First-principles data

sX-LDA predicts that the Sr3AsBi (100) surface (Pmmn) (7.2 Å film) has an ionization energy of 4.0 eV.
rev-vdW-DF2 gives a nanosheet of HfZr2S3Se3 (Cm) (1 layer) (remark: doubtful) an ionization energy of 5.9 eV.
HSE06 predicts that the NaSmTe2 (11-20) surface (R-3m) (4.5 Å film) has an ionization energy of 5.5 eV.
PBEsol predicts that the Sc4BBr3Cl2 (010) surface (C2/m) (3.6 Å film) has an ionization energy of 3.1 eV.
HISS gives the (11-20) facet of MgZrO3 (magnesium zirconate) (R-3) (8.0 Å film) an ionization energy of 8.0 eV.
HLE16 predicts that the SnZnO2 (001) surface (P-1) (13.3 Å film) has an ionization energy of 6.5 eV.
PBEsol gives the MgTl2SiSe4 (100) surface (I-42m) (7.9 Å film) an ionization energy of 5.8 eV.
HSE06 predicts that the PbSnSSe (010) surface (Cm) (6.3 Å film) has an ionization energy of 4.6 eV.
HISS+SOC gives a slab cut parallel to the (010) plane of Li2PbO3 (lithium metaplumbate) (about 14 Å thick, with Sn for the outermost Pb) an ionization energy of 7.5 eV.
PBEsol gives the InAl2As3 (010) surface (Pmn21) (12.4 Å film) an ionization energy of 5.1 eV.
HSE06 predicts that the (11-20) facet of KIrF6 (potassium hexafluoroiridate(V)) (R-3m) (7.6 Å film) has an ionization energy of 8.6 eV.
HSE06 gives the InAl3P3Sb (11-20) surface (R3m) (4.1 Å film) an ionization energy of 6.1 eV.